Si(110), with one H on each top Si atom, after replacing 9.6 H per nm² by F, reaction H(surface) + HF(g) → F(surface) + H2(g), 1.25 nm² cell; rev-vdW-DF2//r2SCAN+rVV10 (remark: r2SCAN+rVV10 missed its lab check on metals); mean ΔE_rxn from zero up to this coverage: -0.91 eV; avg. reaction energy, initial coverage 7.2 nm⁻², final coverage as stated: -0.83 eV
clean (10-10) surface of AlN following HF adsorption to a coverage of 3.2 molecules/nm², reaction HF(g) → HF(surface, split or whole), lateral cell area of 0.93 nm²; RPBE//r2SCAN+rVV10 (remark: not checked against measurements); mean ΔE_rxn from zero up to this coverage: -3.20 eV; avg. reaction energy, initial coverage 2.2 nm⁻², final coverage as stated: -2.90 eV
initially bare amorphous HfO2 surface at an adsorbed HBr coverage of 5.0 nm⁻², reaction HBr(g) → HBr(surface, split or whole), lateral cell area of 1.20 nm²; r2SCAN+rVV10 (remark: not checked against measurements; a rebuilt layer, which a real surface needn't reach; one patch of a glass that a learned potential made); mean ΔE_rxn from zero up to this coverage: -1.66 eV; avg. reaction energy, initial coverage 2.5 nm⁻², final coverage as stated: -1.15 eV
Cu(111) surface carrying 13.7 adsorbed chlorine atoms per nm², with no termination before adsorption, reaction Cl(g) → Cl(surface), lateral cell area of 0.66 nm²; r2SCAN+rVV10 (remark: this method missed its lab check; a rebuilt layer, which a real surface needn't reach); mean ΔE_rxn from zero up to this coverage: -2.94 eV
initially bare Al(110), after adsorbing 13.3 I per nm², reaction HI(g) → I(surface) + 1/2 H2(g), 0.90 nm² cell; r2SCAN+rVV10 (remark: this method missed its lab check; a rebuilt layer, which a real surface needn't reach); mean ΔE_rxn from zero up to this coverage: -1.16 eV
Mo(100) surface carrying 2.5 adsorbed fluorine atoms per nm², with no termination before adsorption, reaction HF(g) → F(surface) + 1/2 H2(g), lateral cell area of 0.79 nm²; r2SCAN+rVV10 (remark: this method missed its lab check; a rebuilt layer, which a real surface needn't reach; r2SCAN+rVV10's magnetism here may be an artefact); mean ΔE_rxn from zero up to this coverage: -1.76 eV
Si0.5Ge0.5(100)(2×1) with one H per dimer atom, after H-to-F exchange of 3.3 H/nm², reaction H(surface) + HF(g) → F(surface) + H2(g), lateral cell area of 1.23 nm²; r2SCAN+rVV10 (remark: this method missed its lab check on metals; one random arrangement of the alloy); mean ΔE_rxn from zero up to this coverage: -1.03 eV; avg. reaction energy, initial coverage 1.6 nm⁻², final coverage as stated: -1.02 eV
hydroxylated low-quartz SiO2(0001) with 9.7 × 10^14 cm⁻² geminal silanols, after adsorbing 0.7 × 10^14 cm⁻² HF, reaction HF(g) → HF(surface, split or whole), lateral cell area of 1.44 nm²; (RPA+rSE)@PBEsol//r2SCAN+rVV10 (remark: not checked against measurements); mean ΔE_rxn from zero up to this coverage: -0.71 eV
initially bare Ru(0001), after adsorbing 7.9 H per nm², reaction H(g) → H(surface), 0.76 nm² cell; rev-vdW-DF2//r2SCAN+rVV10 (remark: r2SCAN+rVV10 missed its lab check); mean ΔE_rxn from zero up to this coverage: -3.01 eV
rearranged form of bare β-Si3N4(0001), after replacing 1.3 N per nm² by 3 Cl each, reaction N(surface) + 3 HCl(g) → 3 Cl(surface) + NH3(g), 1.50 nm² cell; RPBE//r2SCAN+rVV10 (remark: not checked against measurements; a rebuilt layer, which a real surface needn't reach; its edge-sharing tetrahedra may be unusually reactive); mean ΔE_rxn from zero up to this coverage: -5.96 eV; avg. reaction energy, initial coverage 0.7 nm⁻², final coverage as stated: -6.64 eV
clean (100) surface of MgO following HF adsorption to a coverage of 8.5 molecules/nm², reaction HF(g) → HF(surface, split or whole), lateral cell area of 1.41 nm²; RPBE//r2SCAN+rVV10 (remark: not checked against measurements; a rebuilt layer, which a real surface needn't reach); mean ΔE_rxn from zero up to this coverage: -1.38 eV; avg. reaction energy, initial coverage 5.7 nm⁻², final coverage as stated: -1.25 eV
reconstructed fluorinated β-Ga2O3(010) with terminal and bridging F after adsorption of 0.7 HF/nm², reaction HF(g) → HF(surface, split or whole), lateral cell area of 1.37 nm²; RPBE//r2SCAN+rVV10 (remark: not checked against measurements; a rebuilt layer, which a real surface needn't reach); mean ΔE_rxn from zero up to this coverage: -0.33 eV
Cl/NiAl(110) with 1.1 Cl atoms nm⁻² adsorbed on the originally clean surface, reaction HCl(g) → Cl(surface) + 1/2 H2(g), lateral cell area of 0.92 nm²; r2SCAN+rVV10 (remark: this method missed its lab check); mean ΔE_rxn from zero up to this coverage: -1.14 eV
clean (110) surface of InP following HBr adsorption to a coverage of 6.1 molecules/nm², reaction HBr(g) → HBr(surface, split or whole), lateral cell area of 1.47 nm²; rev-vdW-DF2//r2SCAN+rVV10 (remark: r2SCAN+rVV10 missed its lab check on metals; a rebuilt layer, which a real surface needn't reach); mean ΔE_rxn from zero up to this coverage: -1.34 eV; avg. reaction energy, initial coverage 4.1 nm⁻², final coverage as stated: -0.59 eV
(-111) surface of monoclinic ZrO2, bare at first, then loaded with 3.0 HF per nm², reaction HF(g) → HF(surface, split or whole), lateral cell area of 1.33 nm²; r2SCAN+rVV10 (remark: not checked against measurements; a rebuilt layer, which a real surface needn't reach); mean ΔE_rxn from zero up to this coverage: -2.01 eV; avg. reaction energy, initial coverage 1.5 nm⁻², final coverage as stated: -1.88 eV
clean (101) surface of anatase TiO2 with 5.2 O nm⁻² exchanged for F at a ratio of 2 F per O, reaction O(surface) + F2(g) → 2 F(surface) + 1/2 O2(g), lateral cell area of 1.16 nm²; r2SCAN+rVV10 (remark: not checked against measurements); mean ΔE_rxn from zero up to this coverage: -4.67 eV
initially bare amorphous Al2O3 surface at an adsorbed HCl coverage of 5.4 nm⁻², reaction HCl(g) → HCl(surface, split or whole), lateral cell area of 1.11 nm²; RPA@PBEsol//r2SCAN+rVV10 (remark: not checked against measurements; a rebuilt layer, which a real surface needn't reach; one patch of a glass that a learned potential made); mean ΔE_rxn from zero up to this coverage: -1.30 eV
initially unpassivated, dimerized germanium (100) in the buckled p(2×2) structure, after adsorbing 7.8 fluorine atoms per nm², reaction 1/2 F2(g) → F(surface), lateral cell area of 1.28 nm²; HSE06//r2SCAN+rVV10 (remark: r2SCAN+rVV10 missed its lab check on metals; a rebuilt layer, which a real surface needn't reach); mean ΔE_rxn from zero up to this coverage: -3.55 eV; avg. reaction energy, initial coverage 6.2 nm⁻², final coverage as stated: -3.17 eV
F/ML-MoS2 at 1.4 F per nm², reaction F(g) → F(surface), lateral cell area of 1.40 nm²; rev-vdW-DF2//r2SCAN+rVV10 (remark: not checked against measurements); mean ΔE_rxn from zero up to this coverage: -2.06 eV